First-principles data

Q: What does PBEsol give for SnSi$_{3}$ (tin silicide) (P$\bar{3}$m1, No. 164) (cell parameters taken from GeSi$_{3}$)?
A: The mean distance to the nearest neighbour is 2.322 Å and the mean distance from the Sn site to its 4 nearest neighbours is 2.453 Å.

Task: estimate the HSE06 result for Mg$_{2}$Pb$_{2}$SSe$_{3}$ (P3m1, No. 156).
Answer: calculated smallest direct gap 2.232 eV

Task: estimate the r²SCAN+rVV10 result for Ni2PdO4 (Cmmm) (remark: not the ground state).
Answer: volume 10.5 Å³ per atom

Q: What does r²SCAN give for TaNbCr$_{4}$ intermetallic (F$\bar{4}$3m, No. 216)?
A: The density of states within about 0.2 eV of the Fermi level is 0.921 states/eV per atom.

Q: What does HSE06 give for Cd$_{4}$HgO$_{5}$ (cadmium mercury oxide) (I4/m, No. 87)?
A: The volume is 13.3 Å³ per atom.

Q: What does PET-OMat-S (machine-learned potential) give for Gd$_{2}$MnFe$_{2}$ intermetallic (Immm, No. 71) (at 5 GPa)?
A: The lowest optical phonon at the zone centre (negative if imaginary) is 93.91 cm⁻¹.

Task: estimate the BEEF-vdW result for CdHg$_{2}$S$_{2}$Se (R3m, No. 160).
Answer: bulk modulus 43 GPa

Q: What does PET-MAD-S 1.6 (machine-learned potential) give for KNaMg2Bi2 (P4mm)?
A: The elastic constant C44 is 9.66 GPa, the Poisson's ratio (Hill average) is 0.252, the longitudinal speed of sound in a polycrystal is 2.944 km/s, the transverse speed of sound in a polycrystal is 1.695 km/s and the elastic Debye temperature is 177.7 K.